Within r²SCAN, the (0001) CdI2-type titanium(IV) telluride surface (slab: large) is found to have an E_ads of OOH (r2SCAN) of 5.01 eV.
Within r²SCAN, the (110) PdAgO3 surface [Cmmm] (slab: large) is found to have an E_ads of OOH (r2SCAN) of 3.86 eV.
Within r²SCAN, the (010) IrGaO4 surface [Cmmm] (slab: large) is found to have an E_ads of OOH (r2SCAN) of 4.22 eV.
the (001) Mg2Cu10K5Sb4Se2F7 surface [I4/mmm] (slab: large) was studied in r²SCAN, where its E_ads of OOH (r2SCAN) equals 2.42 eV.